First-principles data

DFT-r2SCAN run on Au2KRbSeS in Amm2, (001) in-plane biaxial strain of +1% finished: longest S bond length in the first coordination shell = 2.318 angstrom, lattice strain perpendicular to the (001) planes = -0.681 %
DFT-r2SCAN run on La4S2TeSeH4 in C2/m, (010) in-plane biaxial strain of +0.75% finished: longest S bond length in the first coordination shell = 3.103 angstrom, lattice strain perpendicular to the (010) planes = -0.414 %
r2SCAN+D3(BJ) run on Sn2PtPdS8 in P-1, (100) in-plane biaxial strain of +3.6% finished: longest S bond length in the first coordination shell = 2.603 angstrom, lattice strain perpendicular to the (100) planes = -3.036 %
r2SCAN+D3(BJ) run on SnW2S3Se3 in Cm, (001) in-plane biaxial strain of +0.8% finished: longest S bond length in the first coordination shell = 2.689 angstrom, lattice strain perpendicular to the (001) planes = -0.494 %
DFT-r2SCAN run on Ga2SSe2 in Imm2, (001) in-plane biaxial strain of +1% finished: longest S bond length in the first coordination shell = 2.216 angstrom, lattice strain perpendicular to the (001) planes = -0.880 %
rVV10 run on Ga3Tl3SeS2Te3 in P1 finished: longest S bond length in the first coordination shell = 2.280 angstrom
DFT-r2SCAN run on Y6Ge3Se2S in C2/m, (001) in-plane biaxial strain of -0.75% finished: longest S bond length in the first coordination shell = 2.922 angstrom, lattice strain perpendicular to the (001) planes = 0.531 %
DFT-HSE06 run on alpha-SnS finished: longest S bond length in the first coordination shell = 2.645 angstrom